compound & symmetry & theory & result \\
\hline
rhombohedral Mo3C2 & R-3c, no. 167 & DFT-r2SCAN & stiffness matrix element C11 471 GPa; stiffness matrix element C12 191 GPa; stiffness matrix element C13 261 GPa; stiffness matrix element C33 440 GPa; stiffness matrix element C44 94.5 GPa; stiffness matrix element C14 -31.7 GPa \\
rhombohedral BaNi & R-3m, no. 166 & r2SCAN+rVV10 & shear modulus μ 5.9 GPa; Young's modulus E 16.3 GPa; Poisson's ratio 0.37; density ρ 5.10 g/cm3; bulk modulus of elasticity 20.3 GPa; AU 35 \\
monoclinic Sr2Y4Cu2Fe2O13 & C2/c, no. 15 & r2SCAN+U & nearest-neighbour Fe–O distance 1.85 angstrom; nearest-neighbour Cu–O distance 1.96 angstrom; nearest-neighbour Y–O distance 2.24 angstrom; nearest-neighbour Sr–O distance 2.65 angstrom \\
Zr2AgAl3 & R-3m & DFT-r2SCAN & unscreened Drude plasma energy 3.66 eV; unscreened plasma energy (minimum over polarisation directions) 3.57 eV; lowest plasmon energy 16.25 eV; fraction of incident sunlight absorbed by an opaque specimen 45 %; VLT (10 nm film) 25 %; hyperbolic bandwidth 0.00 eV \\
TiRhAu2 & P4/nmm & DFT-r2SCAN & nearest-neighbour Ti–Rh distance 2.62 angstrom; nearest-neighbour Rh–Au distance 2.78 angstrom; closest Au–Au contact distance 2.85 angstrom \\
Mg2Pd9Sn & I4mm & DFT-r2SCAN & average volume per atom 15.5 Å3/atom \\
monoclinic La2Pd2Ga & C2/m, no. 12 & DFT-r2SCAN & E_f -0.82 eV atom⁻¹ \\
rhombohedral Hf3Nb3Sn2 & R32, no. 155 & DFT-r2SCAN & main component Vzz of the EFG tensor at Hf 3.99 ×10²¹ V/m²; asymmetry parameter of the electric field gradient at Hf 0.06; absolute value of the nuclear quadrupole coupling constant of hafnium 325 MHz; maximum hafnium nuclear quadrupole resonance (NQR) frequency 69.6 MHz; main component Vzz of the EFG tensor at Nb 7.24 ×10²¹ V/m²; asymmetry parameter of the electric field gradient at Nb 0.07 \\
orthorhombic VCrNi6 & Pmm2, no. 25 & DFT-r2SCAN & mean net atomic charge of V from Bader analysis 1.16 e; mean net atomic charge of Cr from Bader analysis 0.86 e; mean net atomic charge of Ni from Bader analysis -0.34 e \\
tetragonal Ir2InGa2 & P4/mbm, no. 127 & DFT-r2SCAN & E_f -0.34 eV atom⁻¹ \\
orthorhombic Ba3GeSe5 & Pnma, no. 62 & r2SCAN+SOC & hole-band spin splitting 0.00 meV; spin-splitting parameter α of the valence band 0.00 eV Å; spin splitting of the conduction band 0.00 meV; CB spin-splitting coefficient α 0.00 eV Å \\
cubic MnNiPdAl & F-43m, no. 216 & DFT-r2SCAN & log-log slope of magnetic moment versus volume 0.45; bulk modulus of elasticity 158 GPa \\
rhombohedral NaTl2MoCl6 & R-3m, no. 166 & r2SCAN+U+rVV10 & absolute local spin moment on Mo including SOC 2.12 Bohr magnetons \\
triclinic Cs6NiSi2S8 & P-1, no. 2 & r2SCAN+rVV10 & energy offset between the first and second valence bands 0.01 eV \\
monoclinic La2MgCo & C2/m, no. 12 & DFT-r2SCAN & main component Vzz of the EFG tensor at Mg -1.53 ×10²¹ V/m²; asymmetry parameter of the electric field gradient at Mg 0.02; absolute value of the nuclear quadrupole coupling constant of magnesium 7.37 MHz; maximum magnesium nuclear quadrupole resonance (NQR) frequency 2.21 MHz; main component Vzz of the EFG tensor at Co -8.46 ×10²¹ V/m²; asymmetry parameter of the electric field gradient at Co 0.47 \\
monoclinic NbVS4 & Pm, no. 6 & r2SCAN+rVV10 & nearest-neighbour V–S distance 2.39 angstrom; nearest-neighbour Nb–S distance 2.44 angstrom \\
triclinic C19H14F3N3 & P-1, no. 2 & r2SCAN+rVV10 & convex hull distance ΔE_hull 262 meV/atom; E_coh 5.23 eV atom⁻¹; density ρ 1.56 g/cm3 \\
rhombohedral BiNiSc2O6 & R3, no. 146 & r2SCAN+U & energy offset ΔE to the next same-spin valence band 0.90 eV \\
orthorhombic Sr5AuAs2O & Cmc2_1, no. 36 & r2SCAN+rVV10 & average volume per atom 27.4 Å3/atom \\
tetragonal ZrTi2InC & P4/mmm, no. 123 & DFT-r2SCAN & ratio of absorption cross-section to particle volume for a small sphere suspended in water at wavelengths of 400 to 700 nm 10 μm²/μm³; ratio of absorption cross-section to particle volume for a small sphere suspended in water at wavelengths of 700 to 1350 nm 5.0 μm²/μm³ \\
triclinic CaV4O4(PO4)4 & P-1, no. 2 & r2SCAN+U & electron band mass 3.00 m₀ \\
orthorhombic SrAlP & Pnma, no. 62 & DFT-r2SCAN & stiffness matrix element C11 105 GPa; stiffness matrix element C12 22.4 GPa; stiffness matrix element C13 35.4 GPa; stiffness matrix element C22 105 GPa; stiffness matrix element C23 36.3 GPa; stiffness matrix element C33 105 GPa \\
orthorhombic Rh3Zn2Si & Cmmm, no. 65 & DFT-r2SCAN & K0 215 GPa \\
TiMnAs & P-62m & DFT-r2SCAN & absolute value of the nuclear quadrupole coupling constant of manganese 5.57 MHz; maximum manganese nuclear quadrupole resonance (NQR) frequency 1.67 MHz \\
orthorhombic CoB & Cmcm, no. 63 & DFT-r2SCAN & stiffness matrix element C44 227 GPa; stiffness matrix element C55 171 GPa; stiffness matrix element C66 169 GPa \\
monoclinic Pt6AgB3 & Cm, no. 8 & DFT-r2SCAN & unscreened Drude plasma energy 3.85 eV; unscreened plasma energy (minimum over polarisation directions) 3.00 eV; localized surface plasmon resonance quality factor −ε1/ε2 at 633 nm 0.16; fraction of incident sunlight absorbed by an opaque specimen 38 %; VLT (10 nm film) 23 %; hyperbolic bandwidth 0.00 eV \\
monoclinic Ca6PtAg3 & P2_1/m, no. 11 & DFT-r2SCAN & DOS at EF with SOC 0.56 per eV per atom \\
CsBa2Ni2H11 & I4/mmm & DFT-r2SCAN & number of electrons in occupied 5p states per Cs atom 6.0; occupied Cs 5p band center relative to the valence band maximum -9.45 eV; number of electrons in occupied 5p states per Ba atom 6.0; occupied Ba 5p band center relative to the valence band maximum -13.53 eV; number of electrons in occupied 3d states per Ni atom 8.7; occupied Ni 3d band center relative to the valence band maximum -2.78 eV \\
NaVN2 & I-42d & r2SCAN shifted to the HSE06 gap & n⊥c (λ = 589 nm) 3.17; refractive index at 589 nm for light polarized along c 3.38 \\
ZrV2Ga2 & I4/mmm & DFT-r2SCAN & average volume per atom 16.3 Å3/atom \\
rhombohedral MgMn3Cl8 & R-3m, no. 166 & r2SCAN+U+rVV10 & electron band mass 2.60 m₀ \\
SrMgV(PO4)2 & P-1 & r2SCAN+U & absolute value of the nuclear quadrupole coupling constant of magnesium 9.79 MHz; maximum magnesium nuclear quadrupole resonance (NQR) frequency 2.86 MHz; main component Vzz of the EFG tensor at V 2.76 ×10²¹ V/m²; asymmetry parameter of the electric field gradient at V 0.52; absolute value of the nuclear quadrupole coupling constant of vanadium 3.48 MHz; maximum vanadium nuclear quadrupole resonance (NQR) frequency 0.723 MHz \\